DFT results

Li₂GeO₃ [Cmc2₁, #36] / G0W0 from r²SCAN (with r²SCAN's spin-orbit coupling added) / theoretical ΔEg (direct minus fundamental, SOC-corrected G0W0) 0.03 eV